{"compound": "cubic HfN (hafnium nitride)", "space_group": "#225", "system": "vacancy-assisted Sn migration, substitutional on the Hf site, paired with V_Hf", "method": "optB86b-vdW on r2SCAN geometries", "remark": "not checked against measurements", "solute–vacancy binding energy (positive = attractive) [eV]": 0.17}
{"compound": "Al(111) clean surface", "system": "reaction W(CO)6 → W(CO)5* + CO* (dissociative adsorption), surface supercell of 1.10 nm²", "method": "r2SCAN+rVV10", "remark": "not checked against measurements", "E_ads before reaction (negative = bound) [eV]": -0.36, "energy change on going from the separated reactants to the product [eV]": -0.19, "energy of reaction from isolated reactants to product, at the best site identified [eV]": -0.62}
{"compound": "amorphous In-Ga-Zn oxide (In:Ga:Zn = 1:3:2)", "system": "In atom (bonded to 5 O; 2.68 Å from the defect) at an O vacancy (charge +2; the missing O was bonded to 1 In, 1 Ga and 2 Zn; nearest metals Ga at 2.0 Å, Zn at 2.1 Å, Zn at 2.5 Å, In at 2.7 Å and Ga at 3.5 Å)", "method": "r2SCAN", "remark": "not checked against measurements; a learned potential made the glass; includes a lasting rearrangement of the glass; without the cell's charged background, about 0.2 eV higher per unit of positive charge; with the core hole its sign may differ", "initial-state chemical shift of the In 1s binding energy from its mean in the defect-free film [eV]": 0.27, "initial-state In 1s core-level binding energy shift relative to the same atom in the defect-free structure [eV]": 0.69}
{"compound": "gaseous CoCp(CO)(SMe2)⁺", "system": "doublet, cation of: carbonyl(cyclopentadienyl)(dimethyl sulfide)cobalt", "method": "ωB97X-D3(BJ)", "shortest centre–ligand Co–C bond distance [Å]": 1.827, "center-to-ligand d_max(Co–C) [Å]": 2.137, "Co–S separation [Å]": 2.225, "C–Co–Cp bond angle [degrees]": 127, "carbon–cobalt–sulfur angle [degrees]": 101, "Cp(centroid)–Co–S [degrees]": 128}
{"compound": "cubic Ge (germanium)", "space_group": "#227", "system": "In substituting for Ge at the 90° Shockley partial, Burgers vector 1/6⟨112⟩, line along ⟨110⟩, glide plane (111), core structure: glide set, with the double-period reconstruction, one defect per 16.1 Å of line", "method": "HSE06 on r2SCAN geometries", "remark": "the same calculation in r2SCAN missed its lab check in Si; an electronic state is unsure", "defect–dislocation binding energy at EF = EV + 0.04 eV, positive for attraction [eV]": 0.63, "defect–dislocation binding energy at EF = EV + 0.61 eV, positive for attraction [eV]": 0.63}
{"compound": "titanium-doped Hf₀.₂₅Zr₀.₇₅O₂ in the polar Pca2_1 phase, Ti on 6.25% of cation sites", "system": "σ = 0, Zr₂₃Hf₇Ti₂O₆₄ SQS (one configuration), homogeneous P reversal through P4_2/nmc", "method": "LDA", "remark": "the same calculation in r2SCAN+rVV10 missed its lab check; real films switch at far lower fields", "intrinsic coercive field from the maximum slope of the switching path, forward [MV/cm]": 11.3, "backward-switching intrinsic Ec, from the steepest gradient of the energy–polarization path [MV/cm]": 12.0}
{"compound": "ZnO (zinc oxide)", "system": "complex formed by substitutional S on the O site and substitutional Na on the Zn site (S_O–Na_Zn), charge 0, spin 1/2, about C3v symmetry, nucleus: Zn with 4 O at 1.98 Å, 3.15 Å from the atom with the most spin", "method": "DD-PBE0 on HSE06 geometries", "remark": "this charge is never the stable one; the isotropic part lacks core polarization", "a_iso(⁶⁷Zn) [MHz]": -8.04, "⁶⁷Zn anisotropic hyperfine constant b (A∥ = a + 2b) [MHz]": 0.14}
{"compound": "α-alumina", "system": "complex formed by substitutional Zr on the Al site and substitutional La on the Al site (Zr_Al–La_Al), charge 0, spin 1/2, about C3 symmetry, nucleus: O with 3 Al at 1.81 to 1.94 Å and 1 La at 2.15 Å, 4.06 Å from the atom with the most spin, mean of 3 alike", "method": "r2SCAN on HSE06 geometries", "remark": "in a test radical the isotropic part was over 25% off the all-electron value", "isotropic hyperfine parameter a for ¹⁷O [MHz]": -2.24, "¹⁷O anisotropic HFCC A_aniso (A∥ = A_iso + 2A_aniso) [MHz]": -0.57}